Computed values

trigonal Ni₈Li₃Cu intermetallic (space group #164)
functional: HSE
remark: doubtful
mixing energy relative to Ni₂Cu and Ni₂Li in the P-3m1 structure: -62.75 meV per atom